Calculated properties

When Ti2TaAl3 (Cmmm) is calculated with DFT-r2SCAN, the E_f is -0.4 eV atom⁻¹. When InFeNAs (R3m) is calculated with DFT-r2SCAN, the theoretical energy band gap is 0.0 eV. When cubic CuAgZnIn (F-43m, no. 216) is calculated with DFT-HSE06 (remark: without LO-TO splitting), the maximum zone-center phonon frequency (no LO-TO splitting) is 148 cm^-1. We ran DFT-r2SCAN on orthorhombic BeGePAs (I212121, no. 24) and found that its average volume per atom is 19 Å^3/atom.